[r2SCAN+rVV10] P21/c HfO2 co-doped with 3.12% Y and 3.12% Gd on the cation sublattice, charge-compensated by vacancies on 1.56% of O sites, cell and ions relaxed to zero stress, single Hf30YGdO63 SQS cell (remark: not checked against measurements): mean optical permittivity = 4.53